Simulation summary

We ran r2SCAN + SOC on positive charge carriers (holes) in orthorhombic TNSe (remark: The undoped crystal's own electrons and holes change the coefficient by 10 μV/K or more up to 10²⁰ per cm³ at 300 K, up to 10²¹ at 600 K and up to 10²¹ at 900 K, and the second set's often at heavier doping and lower temperature too. Those values, of which some even have their sign reversed, hang on the overlap, and on giving electrons and holes the same relaxation time. r2SCAN can close a real gap. HSE06 gives these bands no gap) and found that its Seebeck coefficient at 600 K and a carrier concentration of 1e+18 cm⁻³ is -16 uV/K, its Seebeck coefficient at 600 K and a carrier concentration of 1e+19 cm⁻³ is -15 uV/K, its Seebeck coefficient at 600 K and a carrier concentration of 1e+20 cm⁻³ is -5 uV/K and its Seebeck coefficient at 600 K and a carrier concentration of 1e+21 cm⁻³ is 29 uV/K.

When positive charge carriers (holes) in CaPO3F·2H2O [P-1] is calculated with r2SCAN + SOC (remark: The holes are so heavy that they may hop rather than move in bands, which the calculation assumes), the Seebeck coefficient at 600 K and a carrier concentration of 1e+18 cm⁻³ is 793 uV/K, the Seebeck coefficient at 600 K and a carrier concentration of 1e+19 cm⁻³ is 594 uV/K, the Seebeck coefficient at 600 K and a carrier concentration of 1e+20 cm⁻³ is 395 uV/K and the Seebeck coefficient at 600 K and a carrier concentration of 1e+21 cm⁻³ is 193 uV/K.